Simulation summary

[RhCl4(H2O)2]⁻ dissolved in water, octahedral, singlet; ωB97M-V/SMD//B3LYP-D4 with no outer waters; lowest Wiberg bond order from Rh to Cl: 0.45; highest Wiberg bond order from Rh to Cl: 0.58; Wiberg bond order from Rh to water: 0.24